First-principles data

| Compound | Symmetry | Case | Method | Remark | Result |
|---|---|---|---|---|---|
| zinc-blende GaAs | F-43m | B on Ga's site next to Cu on Ga's site, charge 0, atom: B with 4 As at 2.13 to 2.18 Å, part of the defect | HSE06 ΔSCF on r2SCAN geometries | such values missed their lab check, which had only other elements; the ground state's spin is unsure; one k-point can split like atoms by about 0.3 eV; less sure, as charge may have moved towards the hole | B 1s core-level binding energy shift relative to substitutional B on the Ga site in charge state 0 -0.21 eV |
| C | Fd-3m | B on C's site next to Be on C's site, charge -1, atom: B with 3 C at 1.53 Å and 1 Be at 2.02 Å, part of the defect | PBEsol ΔSCF on r2SCAN geometries | such values missed their lab check, which had only other elements; one k-point can split like atoms by about 0.3 eV; less sure, as charge may have moved towards the hole | B 1s core-level binding energy shift relative to substitutional B on the C site in charge state -1 1.39 eV |